Task: estimate the r2SCAN ΔSCF on r2SCAN+rVV10 geometries result for a surface Hf atom (bonded to 4 O and 2 F, and to F of the adsorbate; 0.9 Å below the adsorbate-free surface's top heavy atom) beside intact adsorbed SiF4 on fluorinated (001)-oriented m-HfO2 slab with 7.6 bridge-bonded F atoms per nm² (at a coverage of 0.95/nm²) (remark: its lab check passed, but had no case like this; one of several forms of this termination; the surface is metastable, as it has a lower form; at best metastable, as a reacted form is lower; less sure for a transition metal in a compound).
Answer: Hf 4f7/2 CLS relative to the substrate component 0.40 eV, initial-state component of the Hf 4f7/2 binding energy shift with respect to the substrate line 0.05 eV and final-state contribution to the Hf 4f7/2 core-level shift relative to the substrate peak 0.35 eV